Simulation summary

formula, symmetry, case, functional, mean shift of ²⁷Al [ppm], largest span of ²⁷Al's shielding [ppm]
CaLaAlO4, I4mm, element: Al, "GIPAW in r2SCAN-L, on the structure from r2SCAN", 9, 4